The W interstitial (W_i) in B3 AlSb was studied in hybrid DFT (HSE06), where its minimum W–Al interatomic distance in charge state +2 equals 2.67 angstrom, its minimum W–Al interatomic distance in charge state +1 equals 2.63 angstrom and its minimum W–Al interatomic distance in charge state 0 equals 2.62 angstrom.